| formula | symmetry | case | theory | remark | result | measured |
|---|---|---|---|---|---|---|
| rhombohedral KNbO3 | R3m | at a pressure of 4 GPa | HSE06@PBE | - | calculated band gap 3.8 eV | - |
| In6O | R-3m | - | r²SCAN+rVV10 | doubtful: it includes the strain energy of another functional's geometry | formation energy -0.2 eV per atom | - |
| V2Co3Cu3 | C2/m | - | PBEsol | - | shortest distance from Co to its first shell of neighbours 2.370 Å; longest distance from Co to its first shell of neighbours 2.682 Å | - |
| HfSi5C6 | P3m1 | - | LDA | - | hole mass (harmonic mean over directions) 0.794 m_e | - |
| CsKS | F-43m | - | r²SCAN+D4 | - | bulk modulus 17 GPa | - |
| Pb2MgS2Se | P-3m1 | +2% equibiaxial strain in (0001) | SevenNet-l3i5 (machine-learned potential) | - | energy relative to the unstrained cell 4.960 meV/atom; mean in-plane stress, positive in tension 1.566 GPa | - |
| NbWO4 | Cmmm | +2% biaxial strain in the (001) plane | PBE | - | volume 12 Å³ per atom | - |
| Sc2Ge2O5 | P-3m1 | - | r²SCAN | - | mean electron effective mass 0.61 electron masses | - |
| Nb2O5 | Pbam | - | r²SCAN0 | - | calculated band gap 4.9 eV | Nb2O5 (phase not stated): band gap = 3.4 eV (n-type) |
| HfNb2SnO8 | P-4m2 | - | MACE-MPA-0 (machine-learned potential) | - | lowest optical phonon at the zone centre (negative if imaginary) -100.7 cm⁻¹ | - |
| InCuOTe | Pmm2 | on the lattice of ScCuOTe | PBEsol | - | mean Fermi velocity 2.737 10⁵ m/s | - |
| ordered Mg0.5Zn0.5Cl2 | Cmmm | - | SevenNet-l3i5 (machine-learned potential) | - | formation energy -1.5 eV per atom | - |